DFT results

crystal & symmetry & case & method & remark & result \\
\hline
In2Al3P2As3 & R3m & at 8 gigapascals & HSE06+D3(BJ) & - & calculated energy band gap 1.3 eV \\
Ru3Cu2NiAl6 & Cmmm & - & PET-MAD-S 1.6 (machine-learned potential) & - & average volume per atom 13 A^3/atom \\
TaMoTe4 & - & 2D sheet & DFT (PBEsol) & - & electron work function 4.8 eV \\
NaCa & P4/mmm & - & r2SCAN meta-GGA & doubtful & average v_F 6.020 10⁵ m/s \\